Calculated properties

α-Al₂O₃ (space group R3̄c), Va(O)–Zn(Al) complex, ground-state configuration in each charge state / r2SCAN (remark: not checked against measurements) / charge-state transition level (+1/0) referenced to the VBM: 2.95 eV / pressure coefficient of the (+1/0) transition level relative to the valence band maximum: -15 meV/GPa / pressure coefficient of the depth of the (+1/0) charge transition level below the conduction band edge: 65 meV/GPa
amorphous In-Zn-O with In:Zn = 2:1, O atom (neighbours In at 2.08 Å (which has 5 O), In at 2.23 Å (6 O), In at 2.24 Å (5 O), In at 2.28 Å (6 O)), undefected host, quenched structure no. 3, broadening width 1 eV, energies corrected to reproduce the experimental peak in ZnO / LAK with a full core hole on r2SCAN geometries (remark: not checked against measurements; a learned potential made the glass) / cross section at the 1st of 4 maxima in the O K-edge NEXAFS spectrum: 1.23 Mb / σ_abs at O K-edge peak 2 of 4: 0.48 Mb / photoabsorption cross-section σ at the 3rd of 4 O K-edge peaks: 0.78 Mb / cross section at the 4th of 4 maxima in the O K-edge XANES: 0.40 Mb
amorphous Ga-Zn-O with Ga:Zn = 1:5, O atom (bonded to 2 Ga and 1 Zn; 3.14 Å from the defect) at an O vacancy (charge +2; the missing O was bonded to 1 Ga and 3 Zn; nearest metals Ga at 2.0 Å, Zn at 2.1 Å, Zn at 2.6 Å, Zn at 2.7 Å and Ga at 3.2 Å) / r2SCAN (remark: not checked against measurements; a learned potential made the glass; without the cell's charged background, about 0.2 eV higher per unit of positive charge; with the core hole its sign may differ) / initial-state O 1s core-level binding energy shift relative to the O average in the defect-free film: 0.59 eV / O 1s BE shift (initial state only, same atom, defective minus pristine): 0.46 eV
non-crystalline In–Ga–Zn oxide with [In]:[Ga]:[Zn] = 1:2:1, O atom (neighbours In at 2.12 Å (which has 5 O), In at 2.18 Å (5 O), In at 2.19 Å (5 O), In at 2.23 Å (6 O); 2.71 Å from the defect) at an O vacancy (charge +2; the missing O was bonded to 2 In, 1 Ga and 1 Zn; nearest metals In at 2.3 Å, In at 2.5 Å, Ga at 2.5 Å, Zn at 2.5 Å and In at 3.3 Å) / LAK ΔSCF on r2SCAN geometries (remark: not checked against measurements; a learned potential made the glass; without the cell's charged background, about 0.2 eV higher per unit of positive charge) / O 1s XPS binding energy shift vs. the mean over O atoms in the defect-free film: 0.29 eV